CaScZn4 in F-43m, Zr substituting for Sc, 1 in 4
functional: r2SCAN+D3(BJ)+SOC
density of states within about 0.4 eV of the Fermi level: 0.494 states/eV per atom

Cd₄S₄SeSn in R3m, neutral Cd vacancy defect (Vac_Cd) (site 1 of 4), supercell size: 30 atoms
functional: DFT-r2SCAN
density of states within about 0.4 eV of the Fermi level: 0.148 states/eV per atom

AsAuLa in P6₃/mmc
functional: DFT (LDA)
density of states within about 0.4 eV of the Fermi level: 0.663 states/eV per atom

Ca₃Pt₇Zn₂ in C2/m
functional: DFT-PBEsol
density of states within about 0.4 eV of the Fermi level: 0.510 states/eV per atom

RuTa₂ in Cmcm, neutral Ta-on-Ru antisite (Ta_Ru), supercell size: 36 atoms
functional: DFT-PBEsol
density of states within about 0.4 eV of the Fermi level: 0.692 states/eV per atom

Al₂Y₃ in P4/mbm, neutral Al-on-Y antisite (Al_Y) (4-fold site), supercell size: 30 atoms
functional: vdW-DF2
density of states within about 0.4 eV of the Fermi level: 1.093 states/eV per atom

InNTiY₂ in P4/mmm, vanadium atom occupying a Ti lattice site, 16.7% V doping
functional: DFT-PBEsol
density of states within about 0.4 eV of the Fermi level: 0.657 states/eV per atom
spin polarisation near the Fermi level: 8.14 %
net spin moment of the cell: 7.146 μB
largest spin moment on one atom: 1.289 μB

Ca₃InRh₈ in R3m, Pd atom occupying a Rh lattice site (Pd_Rh) (site 2 of 4), 1 of 32 replaced
functional: BEEF-vdW
density of states within about 0.4 eV of the Fermi level: 1.001 states/eV per atom

Pt₂Sn₃ in P6₃/mmc, Rh atom occupying a Pt lattice site (Rh_Pt), 8.33% Rh doping
functional: DFT-HSE06
remark: doubtful
density of states within about 0.4 eV of the Fermi level: 0.234 states/eV per atom

InIr₂Sc in P4/mmm, neutral Sc vacancy defect (Vac_Sc), supercell size: 32 atoms
functional: DFT-PBEsol
density of states within about 0.4 eV of the Fermi level: 0.437 states/eV per atom

O₄TiW in I4̄m2
functional: r2SCAN+SOC
density of states within about 0.4 eV of the Fermi level: 0.316 states/eV per atom

Ag₃AsO₄ in P4̄3n, W atom occupying an As lattice site (W_As), 1 of 4 replaced
functional: DFT-PBEsol
density of states within about 0.4 eV of the Fermi level: 0.053 states/eV per atom

yuanjiangite (AuSn), W atom occupying an Au lattice site (W_Au), 1 of 16 replaced
functional: DFT-HSE06
density of states within about 0.4 eV of the Fermi level: 0.377 states/eV per atom

CaCu₂Ga₃ in P6/mmm
functional: DFT (LDA)
density of states within about 0.4 eV of the Fermi level: 0.262 states/eV per atom

CaLaP₂Pd₅ in P4/mmm
functional: HISS
density of states within about 0.4 eV of the Fermi level: 0.151 states/eV per atom

Sc₃Y₅ in P4mm
functional: DFT-PBEsol
density of states within about 0.4 eV of the Fermi level: 1.653 states/eV per atom

La₂Ni₂O₅ in C2/c
functional: N12
density of states within about 0.4 eV of the Fermi level: 0.220 states/eV per atom
spin polarisation near the Fermi level: -41.33 %
largest spin moment on one atom: 1.164 μB

Hf₃N₇Ti₄ in R3̄m, Pb atom occupying a Hf lattice site (Pb_Hf) (site 2 of 2), 16.7% Pb doping
functional: GAM
density of states within about 0.4 eV of the Fermi level: 0.348 states/eV per atom

ordered Ga₁.₅Al₀.₅NAs in Pm, neutral Al-on-As antisite (Al_As) (next to 1 Al and 3 Ga), supercell size: 32 atoms
functional: r2SCAN+SOC
density of states within about 0.4 eV of the Fermi level: 0.117 states/eV per atom

RuIrO4 in Cmmm, neutral C interstitial, 24-atom cell
functional: optB86b-vdW
density of states within about 0.4 eV of the Fermi level: 0.460 states/eV per atom

AuCu₃In₂Ir₂Sc₈ in Pm
functional: DFT-r2SCAN
density of states within about 0.4 eV of the Fermi level: 0.580 states/eV per atom
energy of mixing from Sc4IrCu2In and Sc4IrAu2In in the R-3m structure: 0.728 meV/atom

CaPd4Ge2 in P42/mnm, Au substituting for Pd, 1 in 16
functional: DFT-HSE06
density of states within about 0.4 eV of the Fermi level: 0.376 states/eV per atom

HfNi₆Sn in P4/mmm, Bi atom occupying a Sn lattice site (Bi_Sn), 1 of 4 replaced
functional: DFT-r2SCAN
remark: doubtful: the average over energy may be far from the value at the Fermi level itself, and can even change the other way
density of states within about 0.4 eV of the Fermi level: 0.472 states/eV per atom

CuGa₂Zr₆ in P31m
functional: DFT-r2SCAN
density of states within about 0.4 eV of the Fermi level: 1.057 states/eV per atom